Calculated properties

Fe3Co4Al (R-3m) | DFT (r2SCAN) | bulk elastic modulus 206 GPa
L12 TaCo3 (Pm-3m, cubic) | DFT (r2SCAN) | largest local moment 0.84 Bohr magnetons | J_s 0.45 T | modulus of the electron spin polarization P(E_F) 92 % | magnetic energy difference ΔE = E_other − E_FM (lowest-energy other order) 25 meV per magnetic atom
Co32Si15B (Cm) | DFT (r2SCAN) | average volume per atom 10.4 Å³ per atom
Tm4RhIn (F-43m, cubic) | DFT (r2SCAN) | E_f -0.66 eV/atom
Li16Ni4CrO4(PO4)7 (P1, triclinic) | r2SCAN+U | bulk elastic modulus 53 GPa
LiBe2AlTe4 (Pc, monoclinic) | DFT (r2SCAN) | rigidity modulus 25 GPa | Young modulus 64 GPa
(20-21)-oriented Th2Cu3Ag surface (P6/mmm, hexagonal) | DFT (r2SCAN) | surface energy 1.23 J/m2
ZrWC2 (R-3m), interstitial H | DFT (r2SCAN) | change in total magnetic moment of the cell on adding one H atom 0.00 Bohr magnetons